Simulation summary

1. BiScO3 (R3c): r2SCAN O 2p orbital occupancy per atom 5.0, occupied O 2p band centre relative to the VBM -2.16 eV
2. KIrTeO₆ (Imma, no. 74): r2SCAN K 3p orbital occupancy per atom 6.0, occupied K 3p band centre relative to the VBM -12.53 eV, Ir 5d orbital occupancy per atom 6.3, occupied Ir 5d band centre relative to the VBM -4.25 eV, Te 5s orbital occupancy per atom 0.7, occupied Te 5s band centre relative to the VBM -10.69 eV
3. Ba₇AgBi₂O₂ (I4/mmm, no. 139): r2SCAN+rVV10 Ba 5p orbital occupancy per atom 5.9, Ba 5p-band center vs. EF (occupied states) -14.55 eV, Ag 4d orbital occupancy per atom 9.9, Ag 4d-band center vs. EF (occupied states) -4.47 eV, Bi 6s orbital occupancy per atom 1.8, Bi 6s-band center vs. EF (occupied states) -10.60 eV
4. BaRh₅As₂ (Immm, no. 71): r2SCAN As 4p orbital occupancy per atom 3.4, As 4p-band center vs. EF (occupied states) -4.92 eV